Calculated properties

crystal; symmetry; case; theory; remark; result
ScGe2SbTe5; P3m1; +0.8% uniaxial strain along [1-100]; rSCAN; -; computed bandgap 0.33 eV
K2LiSbI6; Fm-3m; -; DFT (r2SCAN); -; "density 3.827 g/cm^3; nearest-neighbor distance averaged over all atoms 3.203 Å; cell parameter a 11.89 Å; K-site bond length averaged over the 12 nearest neighbours 4.204 Å"
Sn2S3Se; P3m1; at 4 GPa; PBE0@PBE; -; computed direct gap Eg,dir 2.292 eV
NaAlTe2; I4/mcm; -; DFT (PBE); doubtful: it includes the strain energy of another functional's geometry; enthalpy of formation -0.68 eV/atom
BiSbTe3; R3m; +1.5% uniaxial strain along [1-100]; PET-OMat-S+D3(BJ) (machine-learned potential); -; "total energy per atom referenced to zero strain 0.859 meV/atom; stress along the uniaxial loading direction (positive for tension) 0.556 GPa"
MgCu2TiO4; C2/m; +3% biaxial strain in the (100) plane; DFT (PBE); -; "distance from O to its farthest first-shell neighbor 2.188 Å; strain component in the direction normal to (100) -1.261 %"
2H-AuAlO2; -; -1% biaxial strain in the (0001) plane; HSE06@PBE; -; computed bandgap 1.50 eV
Li4PbSe2I2; P4/mmm; +1.2% uniaxial strain along [100]; DFT (PBE); without LO-TO splitting; maximum zone-center phonon frequency (no LO-TO splitting) 408 cm⁻¹